Rh(CH2CHCH2)(CO)2* → Rh(CO)2* + CH2CHCH2* on Rh(111) precovered with 7.9 O atoms/nm², lateral cell area: 1.01 nm²; harmonic transition-state theory on r2SCAN+rVV10//rev-vdW-DF2 (remark: the same calculation in rev-vdW-DF2 missed its lab check on clean surfaces' barriers; the layer rearranges into a higher form than its reference, and a lower one may exist; the search may have missed a lower arrangement of the layer; DFT didn't follow the whole path; the slab's lower magnetic state isn't used; may be too fast, as any rise to the separated fragments isn't counted); decadic logarithm of the forward rate coefficient in s⁻¹ at 200 °C -6.1; decadic logarithm of the forward rate coefficient in s⁻¹ at 300 °C -2.9; decadic logarithm of the forward rate coefficient in s⁻¹ at 400 °C -0.7; log10 of the reactive sticking coefficient at 300 °C, neglecting site blocking by the layer -0.2
2H-MoS2, pair made of a titanium substitutional on molybdenum and a nitrogen substitutional on sulfur, 2H polytype, at the measured lattice, charge -1, Cs symmetry, local vibrational mode: the 2nd highest of 5, mainly a stretch of Ti-N; r2SCAN meta-GGA; harmonic vibrational frequency 576 cm-1; harmonic LVM frequency (defect nitrogen as ¹⁵N instead of ¹⁴N) 560 cm-1; harmonic mode wavenumber, ⁴⁶Ti for ⁴⁸Ti on a single Ti atom 1.96 Å away from the defect's N 578 cm-1
w-AlN, carbon substitutional on nitrogen, orientationally averaged, 1×10²⁰ cm⁻³ defects in the +5 charge state, C displaced on relaxation into an interstitial–vacancy-like pair, without phonon–carrier scattering; HSE06 (partly with r2SCAN force constants) + T-matrix and Boltzmann transport (remark: the same calculation in r2SCAN missed its lab check on dopants that give free carriers; the defect's scattering is probably a little low; the force constants are rough); lattice thermal conductivity at 300 K with defect scattering from force-constant changes only 95.7 W m-1 K-1
Ni3Si in Pm-3m, one I atom captured by the Ni monovacancy; r2SCAN meta-GGA (remark: not checked against measurements; the lowest interstitial has a host atom off its site, which may take a high barrier to reach; the whole cell distorts with the interstitial, so it may depend much on the cell's size; the small cell strains the interstitial, raising its energy); log₁₀ cv for 50% I trapping at 100 °C (cv in vacancies per host atom) -58.8; log₁₀ cv for 50% I trapping at 400 °C (cv in vacancies per host atom) -32.2; log₁₀ cv for 50% I trapping at 800 °C (cv in vacancies per host atom) -19.9
hydroxylated monoclinic HfO2(-111), with 2.3 terminal OH and 2.3 bridging OH per nm², band of the O-H stretch of OH bonded to Hf (one mode per cell) at the reacting site before the step O-H* + O-MoO2Cl* → (O)2MoO2* + HCl (earlier: MoO2Cl2 binds at O-H and loses Cl as HCl), 1.3 nm² cell; r2SCAN+rVV10 (remark: not checked against measurements; other bonds also changed, which the equation doesn't show); IR intensity per cell with the field normal to the surface 11 km/mol
O interstitial in amorphous Ga2O3, at a site where it rests at charge 0 as a peroxide ion, with O bonded to Ga at 1.93 Å, Ga at 1.95 Å, and O bonded to Ga at 1.93 Å, Fermi level at the conduction band minimum, against ½O2; r2SCAN meta-GGA (remark: a learned potential made the glass; not checked against measurements, and a related check on crystals missed; a single hole may be bound too weakly; one site in one model; includes a lasting rearrangement of the glass); formation energy in charge state -1 -0.24 eV
wurtzite GaN in P63mc, Zn on Ga's site next to Zn on Ga's site, charge 0, spin 1, about Cs symmetry, nucleus: Zn with 4 N at 1.99 to 2.06 Å, part of the defect, 2.06 Å from the atom with the most spin, mean of 2 alike; r2SCAN on HSE06 geometries (remark: probably depends on the cell's size; the isotropic part lacks core polarization); isotropic hyperfine coupling constant of ⁶⁷Zn -22.3 MHz; ⁶⁷Zn anisotropic hyperfine constant b (A∥ = a + 2b) 2.49 MHz
reaction Ni(CH2CHCH2)(Cp)* → Ni(CH2CHCH)(Cp)* + H* on Ni-terminated δ-Ni2Si(100) (axes b < a < c) precovered with 3.8 Cl per nm², lateral cell area: 1.05 nm²; rev-vdW-DF2 (remark: this method missed its lab check on clean surfaces' barriers; the barrier may be too high, as the path starts above the reactants' lowest state; the layer rearranges into a higher form than its reference, and a lower one may exist; it binds differently on the clean surface); transition-state destabilisation relative to the clean surface, both energies referenced to the gas (positive = less stable) 0.99 eV
Co in place of one Ru atom in the top plane of the Ru(10-10) surface; BEEF-vdW on rescaled rev-vdW-DF2 geometries (remark: the same calculation in rev-vdW-DF2 missed its lab check on pure metals; its moment differs between functionals, so its structure may too; reference state: its moment differs between functionals, so its structure may too; reference state: a lower magnetic state may have been missed); segregation energy E_seg with respect to the same type of site at a depth of 4.6 Å (negative if this site is favoured) -0.44 eV
clean Cu(111) surface after addition of 9.1 Cl/nm², recoil ejection of Cl from the surface, chlorine at the very top of the slab, attached through 3 Cl–Cu bonds, recoiling perpendicularly outward, 0 K, 0.66 nm² cell; r2SCAN+rVV10 on r2SCAN geometries (remark: the same calculation in r2SCAN missed its lab check on differences between elements' cohesive energies); neutral Cl removal energy at frozen geometry 2.89 eV
amorphous SiOₓ with x = 1.5 (modelled as Si44O66), reaction Si-Si + H2 → Si-H + H-Si of one molecule with one Si-Si bond, at one 2.36 Å bond picked for a low transition state and for a low product, with the attacked Si bonded to 2 O and 2 Si, and the leaving Si to 2 O and 2 Si at angles of 100°, 101° and 108° to the bond; rev-vdW-DF2 on r2SCAN+rVV10 geometries (remark: not checked against measurements; the glass is a bond-switching model); initial-state energy (molecule next to the bond) referenced to the free gas and the bare glass 0.39 eV
excess Ni atom in non-crystalline LaAlO3, charge state +2, EF at midgap, averaged over the lowest-energy site of each cell; r2SCAN meta-GGA (remark: not checked against measurements; a learned potential made the glass); solution energy referenced to bulk Ni 1.01 eV; solution energy relative to an isolated Ni atom -3.58 eV